{"formula": "ordered InAs₀.₅P₀.₅", "sg": "No. 74", "xc": "vdW-DF3-opt2", "remark": "doubtful: it includes the strain energy of another functional's geometry", "relative energy E_rel (reference: P4/nmm ordering) [meV atom⁻¹]": 1.067}
{"formula": "PtSiGe", "sg": "P42/mmc", "xc": "DFT-LDA", "remark": "doubtful: it includes the strain energy of another functional's geometry", "relative energy E_rel (reference: P4/nmm ordering) [meV atom⁻¹]": 45.47}